Computed values

Within HSE06 hybrid DFT, Si25.2Y9.8O65 glass (remark: a learned potential made the glass) is found to have a calculated E_g (with band tails) of 5.903 eV.